DFT results

r²SCAN predicts that Co4Ni7Ir [P-1] has an avg. Bader vol. (Co) of 10.5 Å^3, an avg. Bader vol. (Ni) of 10.6 Å^3 and an avg. Bader vol. (Ir) of 15.9 Å^3.
r2SCAN+rVV10 gives RbGaTe₂ [#140] an avg. Bader vol. (Rb) of 26.6 Å^3, an avg. Bader vol. (Ga) of 17.7 Å^3 and an avg. Bader vol. (Te) of 45.0 Å^3.
r²SCAN gives La₃YCu₂ [#26] an avg. Bader vol. (La) of 27.6 Å^3, an avg. Bader vol. (Y) of 21.4 Å^3 and an avg. Bader vol. (Cu) of 30.2 Å^3.
r²SCAN gives Ba₂NbN₃ [#15] an avg. Bader vol. (Ba) of 26.1 Å^3, an avg. Bader vol. (Nb) of 12.1 Å^3 and an avg. Bader vol. (N) of 18.9 Å^3.
r2SCAN+rVV10 gives Cs₃BiSc₂Te₆ [#12] an avg. Bader vol. (Cs) of 39.3 Å^3, an avg. Bader vol. (Bi) of 26.4 Å^3, an avg. Bader vol. (Sc) of 12.3 Å^3 and an avg. Bader vol. (Te) of 46.2 Å^3.
r²SCAN gives Pd₆Sn₂Ge [#189] an avg. Bader vol. (Pd) of 17.1 Å^3, an avg. Bader vol. (Sn) of 16.4 Å^3 and an avg. Bader vol. (Ge) of 12.3 Å^3.
r²SCAN gives Cu₂InSi [#11] an avg. Bader vol. (Cu) of 13.6 Å^3, an avg. Bader vol. (In) of 19.8 Å^3 and an avg. Bader vol. (Si) of 15.6 Å^3.
r2SCAN+U predicts that chromium(II,III) fluoride [#15] has an avg. Bader vol. (Cr) of 9.6 Å^3 and an avg. Bader vol. (F) of 14.0 Å^3.
r²SCAN gives SrZr₂F₁₁ [#72] an avg. Bader vol. (Sr) of 16.3 Å^3, an avg. Bader vol. (Zr) of 9.7 Å^3 and an avg. Bader vol. (F) of 15.7 Å^3.
r²SCAN predicts that Mn₃As [#63] has an avg. Bader vol. (Mn) of 12.9 Å^3 and an avg. Bader vol. (As) of 22.5 Å^3.
r²SCAN gives Mg₁₂Pd₅Ga₂ [#12] an avg. Bader vol. (Mg) of 8.1 Å^3, an avg. Bader vol. (Pd) of 36.9 Å^3 and an avg. Bader vol. (Ga) of 36.6 Å^3.
r²SCAN gives Ba2CuGa3 [Pmm2] an avg. Bader vol. (Ba) of 29.6 Å^3, an avg. Bader vol. (Cu) of 24.2 Å^3 and an avg. Bader vol. (Ga) of 27.8 Å^3.
r²SCAN predicts that Y₂Ru₃ [#64] has an avg. Bader vol. (Y) of 15.6 Å^3 and an avg. Bader vol. (Ru) of 22.9 Å^3.
r²SCAN gives Nb₄NiSi [#124] an avg. Bader vol. (Nb) of 16.1 Å^3, an avg. Bader vol. (Ni) of 14.5 Å^3 and an avg. Bader vol. (Si) of 16.6 Å^3.
r²SCAN predicts that CsRb₄F₅ [#12] has an avg. Bader vol. (Cs) of 34.8 Å^3, an avg. Bader vol. (Rb) of 26.6 Å^3 and an avg. Bader vol. (F) of 18.3 Å^3.
r²SCAN predicts that Hf6TaSn [Pm-3] has an avg. Bader vol. (Hf) of 19.2 Å^3, an avg. Bader vol. (Ta) of 27.9 Å^3 and an avg. Bader vol. (Sn) of 29.1 Å^3.
r2SCAN+rVV10 gives Ba₂SrZn₂P₄ [#12] an avg. Bader vol. (Ba) of 26.2 Å^3, an avg. Bader vol. (Sr) of 19.0 Å^3, an avg. Bader vol. (Zn) of 14.9 Å^3 and an avg. Bader vol. (P) of 29.7 Å^3.
r²SCAN gives PtSiBi [#12] an avg. Bader vol. (Pt) of 25.1 Å^3, an avg. Bader vol. (Si) of 12.8 Å^3 and an avg. Bader vol. (Bi) of 26.4 Å^3.
r²SCAN gives Cu₃Au₃Zn₂ [#71] an avg. Bader vol. (Cu) of 11.6 Å^3, an avg. Bader vol. (Au) of 18.8 Å^3 and an avg. Bader vol. (Zn) of 11.8 Å^3.
r²SCAN gives W₂CrAl [#71] an avg. Bader vol. (W) of 19.1 Å^3, an avg. Bader vol. (Cr) of 12.4 Å^3 and an avg. Bader vol. (Al) of 8.3 Å^3.
r²SCAN predicts that Mg₃Ti₂Al₁₈ [#227] has an avg. Bader vol. (Mg) of 7.3 Å^3, an avg. Bader vol. (Ti) of 11.4 Å^3 and an avg. Bader vol. (Al) of 19.4 Å^3.
r2SCAN+rVV10 predicts that K₂Ti₂Se₅ [#15] has an avg. Bader vol. (K) of 20.9 Å^3, an avg. Bader vol. (Ti) of 10.6 Å^3 and an avg. Bader vol. (Se) of 35.7 Å^3.
r²SCAN gives Y₂Cu₂Zn [#71] an avg. Bader vol. (Y) of 17.1 Å^3, an avg. Bader vol. (Cu) of 20.9 Å^3 and an avg. Bader vol. (Zn) of 21.8 Å^3.
r2SCAN+rVV10 gives In₂GaSnSe₆ [#15] an avg. Bader vol. (In) of 19.4 Å^3, an avg. Bader vol. (Ga) of 15.0 Å^3, an avg. Bader vol. (Sn) of 22.5 Å^3 and an avg. Bader vol. (Se) of 32.7 Å^3.
r²SCAN gives Nb₂MnNi₉ [#123] an avg. Bader vol. (Nb) of 12.1 Å^3, an avg. Bader vol. (Mn) of 10.4 Å^3 and an avg. Bader vol. (Ni) of 11.9 Å^3.
r2SCAN+rVV10 predicts that C₆H₂₀N₂O₈P₂ [#14] has an avg. Bader vol. (C) of 7.7 Å^3, an avg. Bader vol. (H) of 4.1 Å^3, an avg. Bader vol. (P) of 2.9 Å^3, an avg. Bader vol. (O) of 17.4 Å^3 and an avg. Bader vol. (N) of 13.3 Å^3.
r2SCAN+rVV10 predicts that Rb₃Ag₂PdCl₉ [#164] has an avg. Bader vol. (Rb) of 27.5 Å^3, an avg. Bader vol. (Ag) of 16.1 Å^3, an avg. Bader vol. (Pd) of 13.8 Å^3 and an avg. Bader vol. (Cl) of 27.9 Å^3.
r2SCAN+rVV10 predicts that SrGdCuSe3 [Pnma] has an avg. Bader vol. (Sr) of 19.2 Å^3, an avg. Bader vol. (Gd) of 16.9 Å^3, an avg. Bader vol. (Cu) of 14.5 Å^3 and an avg. Bader vol. (Se) of 32.0 Å^3.
r²SCAN predicts that Sr₂Co₂Si₂C [#12] has an avg. Bader vol. (Sr) of 18.5 Å^3, an avg. Bader vol. (Co) of 15.5 Å^3, an avg. Bader vol. (Si) of 23.2 Å^3 and an avg. Bader vol. (C) of 14.3 Å^3.
r2SCAN+rVV10 predicts that C₆H₄CdN₆O₈Pb₂ [#15] has an avg. Bader vol. (Pb) of 23.0 Å^3, an avg. Bader vol. (Cd) of 15.2 Å^3, an avg. Bader vol. (C) of 3.9 Å^3, an avg. Bader vol. (O) of 14.7 Å^3, an avg. Bader vol. (N) of 12.8 Å^3 and an avg. Bader vol. (H) of 2.0 Å^3.
r2SCAN+U predicts that Ba₂LuUO₆ [#225] has an avg. Bader vol. (Ba) of 24.2 Å^3, an avg. Bader vol. (Lu) of 11.4 Å^3, an avg. Bader vol. (U) of 14.7 Å^3 and an avg. Bader vol. (O) of 14.8 Å^3.
r2SCAN+rVV10 gives MnSnSe3 [P21/m] an avg. Bader vol. (Mn) of 11.9 Å^3, an avg. Bader vol. (Sn) of 18.5 Å^3 and an avg. Bader vol. (Se) of 29.5 Å^3.